Calculated properties

Within r²SCAN, S substituting for C at the Si-core basal-plane 90° Shockley partial in hexagonal SiC (P6_3mc) (4H polytype, Burgers vector 1/3⟨1-100⟩, line along ⟨11-20⟩, glide plane (0001), core structure: glide set, with the double-period reconstruction, one defect per 12.3 Å of line) (remark: not checked against measurements) is found to have a transition level above the bulk valence band (+2/+1, at the core) of 2.08 eV, a transition level above the bulk valence band (+1/0, at the core) of 2.21 eV, a transition level above the bulk valence band (+2/+1, in the bulk) of 2.11 eV and a transition level above the bulk valence band (+1/0, in the bulk) of 2.38 eV.